DFT results

Formula & Space group & Functional & Result \\
\hline
Y3UO7 & Cmcm & r²SCAN+U & electron density of states mass 3.8 m_e; effective density of conduction states at 300 K 1.8e+20 per cm³; distance to the next conduction band of its spin 0.01 eV; distance to the conduction bottom of the other spin 0.07 eV; hole mass 16 m_e; hole density of states mass 10 m_e \\
TlMnF₃ & Pm3̄m & r²SCAN+U & electron density of states mass 1.1 m_e; effective density of conduction states at 300 K 3e+19 per cm³; distance to the next conduction band of its spin 1.16 eV; hole mass 12 m_e; hole density of states mass 37 m_e; effective density of valence states at 300 K 5.5e+21 per cm³ \\
Rb₆BaI₈ & Fm3̄m & r²SCAN+rVV10 & electron density of states mass 0.35 m_e; effective density of conduction states at 300 K 5.2e+18 per cm³; distance to the next conduction band 0.24 eV; hole mass 4.3 m_e; hole density of states mass 6.8 m_e; effective density of valence states at 300 K 4.5e+20 per cm³ \\
K₅NaH₆ & C2/m & r2SCAN meta-GGA & electron density of states mass 0.65 m_e; effective density of conduction states at 300 K 1.3e+19 per cm³; distance to the next conduction band 0.76 eV; hole mass 3.9 m_e; hole density of states mass 7.4 m_e; effective density of valence states at 300 K 5.1e+20 per cm³ \\
C₆H₅F & P4₃2₁2 & r²SCAN+rVV10 & electron density of states mass 8.5 m_e; effective density of conduction states at 300 K 6.3e+20 per cm³; distance to the next conduction band 0.00 eV; hole mass 4.9 m_e; hole density of states mass 9.9 m_e; effective density of valence states at 300 K 7.8e+20 per cm³ \\
SrRuF₅ & C2/c & r2SCAN meta-GGA & electron density of states mass 20 m_e; effective density of conduction states at 300 K 2.2e+21 per cm³; distance to the next conduction band of its spin 0.46 eV; hole mass 6.8 m_e; hole density of states mass 15 m_e; effective density of valence states at 300 K 1.5e+21 per cm³ \\
CsRbIn2Cl4 & P2/m & r²SCAN+rVV10 & electron density of states mass 0.52 m_e; effective density of conduction states at 300 K 9.4e+18 per cm³; distance to the next conduction band 0.65 eV; hole mass 2.6 m_e; hole density of states mass 3.2 m_e; effective density of valence states at 300 K 1.5e+20 per cm³ \\
CuInHfSe2S & Cmcm & r2SCAN meta-GGA & electron density of states mass 0.78 m_e; effective density of conduction states at 300 K 1.7e+19 per cm³; distance to the next conduction band 0.04 eV; hole mass 0.41 m_e; hole density of states mass 0.48 m_e; effective density of valence states at 300 K 8.3e+18 per cm³ \\